{"compound": "Al_Si near the SiO2/Al0.25Ga0.75N heterointerface on the polar faces", "system": "2.4 Å into the amorphous SiO2 from interface 1, the metal face, (0001), of Al0.25Ga0.75N against SiO2, at a site bonded to 4 O", "method": "HISS", "remark": "one site in one model; involves a charge at which the stack's own anions bond to each other; the same calculation in HSE06 missed its lab check", "ε(+1/0) − E_VBM, Al0.25Ga0.75N [eV]": 0.65}